1. PrPd2In (Fm-3m, No. 225), keeping the PrAg2In lattice: OFR2 DOS within ~0.2 eV of E<sub>F</sub> 2.170 states/eV per atom, mean Fermi velocity ⟨v<sub>F</sub>⟩ 1.750 10⁵ m/s, spin polarization P close to the Fermi level 72.81 %, highest spin moment of any atom 1.937 μ_B
2. Ir<sub>2</sub>Pt<sub>7</sub> (P-31m): LDA (VWN) DOS within ~0.2 eV of E<sub>F</sub> 1.625 states/eV per atom
3. Sc<sub>2</sub>AsTe (P6<sub>3</sub>/mmc): PBEsol+SOC DOS within ~0.2 eV of E<sub>F</sub> 0.524 states/eV per atom
4. CdSnBi<sub>2</sub> (Fm-3m): GGA-PBEsol DOS within ~0.2 eV of E<sub>F</sub> 0.578 states/eV per atom, mean Fermi velocity ⟨v<sub>F</sub>⟩ 8.672 10⁵ m/s
5. Fe4Pt3Ni2 (C2/m): GGA-PBEsol DOS within ~0.2 eV of E<sub>F</sub> 0.778 states/eV per atom, spin polarization P close to the Fermi level -45.54 %, highest spin moment of any atom 2.778 μ_B
6. ZnFeIr<sub>2</sub> (Fm-3m): PBEsol+SOC DOS within ~0.2 eV of E<sub>F</sub> 0.560 states/eV per atom, highest spin moment of any atom 3.030 μ_B, highest atom-resolved orbital moment m<sub>L</sub> in absolute value 0.109 μ_B
7. TiTa4Mn5 (P4/mmm): r²SCAN DOS within ~0.2 eV of E<sub>F</sub> 0.520 states/eV per atom, Hill shear modulus 114.5 GPa, VRH Young's modulus 296.2 GPa, elastic tensor component C<sub>11</sub> 470.7 GPa, elastic tensor component C<sub>12</sub> 125.5 GPa, elastic tensor component C<sub>13</sub> 122.0 GPa
8. AuCuIn<sub>2</sub>Bi<sub>4</sub> (P3m1), biaxial ε<sub>∥</sub> = -0.5%, (0001) plane: N12 DOS within ~0.2 eV of E<sub>F</sub> 0.488 states/eV per atom